DFT results

With PBEsol, we obtain for the (10-10) surface of C14 ZrMn2 (space group P63/mmc) (4.2 Å film) a surface energy of 2.60 J/m2.